compound, symmetry, system, method, result
Ba4Pd, "Pm-3m, cubic", on the lattice of Ba4Ni, r2SCAN+rVV10, DOS within ~0.2 eV of EF 0.788 states/eV per atom
CaAgTe2, "P4/mmm, tetragonal", -, SG4, DOS within ~0.2 eV of EF 0.490 states/eV per atom; Fermi-surface average of vF 5.301 10⁵ m/s